DFT results

With r2SCAN meta-GGA, we obtain for an O atom (bonded to 2 Ga and 1 Zn; 2.88 Å from the defect) at an O vacancy (charge 0; the missing O was bonded to 1 Ga and 2 Zn; nearest metals Ga at 1.4 Å, Zn at 1.6 Å, Zn at 2.4 Å, Zn at 3.2 Å and In at 3.5 Å) in amorphous InGaZnO4 of low density (5.24 g/cm³) (remark: such values missed their lab check; a learned potential made the glass) a ¹⁷O quadrupole coupling constant (C_Q) of 4.72 MHz and a η_Q of 0.51. Calculations on the reaction O-HfCl3* + glycol → O-HfCl2(OCH2CH2OH)* + HCl (co-reactant's ligand exchange; following O-H* + HfCl4 → O-HfCl3* + HCl; the grafted Hf is bonded to one O and one OH of the surface) on hydroxylated α-cristobalite SiO2(101) with 4.9 single silanols per nm² (1.63 nm² supercell) with RPBE//r²SCAN+rVV10 (remark: r2SCAN+rVV10 missed its lab check on barriers; a lower path may exist) yield a barrier height referenced to the adsorbed state of 0.68 eV, a transition-state energy relative to the separated reactants of 0.14 eV, a reverse activation barrier measured from the adsorbed final state of 0.21 eV and a ΔE‡_overall, largest rise from any state to a subsequent one, desorption step included of 0.68 eV. Calculations on an F atom (bonded to B, and to Hf of the surface; one of 2 alike) of intact adsorbed BF3 on hydroxylated monoclinic HfO2(-111), with 2.3 terminal OH and 2.3 bridging OH per nm² (coverage 0.76 per nm²) with r²SCAN ΔSCF on r²SCAN+rVV10 geometries (remark: its lab check passed, but had no case like this) yield a F 1s core ionization energy (relative to the vacuum level of the surface with no adsorbate, calibrated using one experimental peak) of 691.61 eV.